Task: estimate the r²SCAN result for S trapped at a vacancy of Ru in RuSi in Pm-3m (S next to 6 Si and 2 Ru).
Answer: shortest S-Si distance 2.17 Å, shortest S-Ru distance 2.48 Å and distance of S from the nearest ideal Ru site (a vacated one) 0.77 Å

Q: What does r²SCAN give for substitutional S on Co sites at the Σ11 (113)[1-10] STGB in fluorite CoSi2 (solute coverage of 2.13 nm⁻²)?
A: The shortest S-Si distance is 2.17 Å, the shortest S-Co distance is 2.25 Å and the expansion normal to the boundary, relative to the clean one is 0.20 Å.

Q: What does r²SCAN give for S occupying Ti sites at the (011) twin plane in C54 TiSi2 (solute loading 0.88 atoms nm⁻², a the shortest axis, c the longest)?
A: The shortest S-Si distance is 2.26 Å, the shortest S-Ti distance is 2.67 Å, the Bader charge of the S solute is -1.17 e and the expansion normal to the boundary, relative to the clean one is 0.04 Å.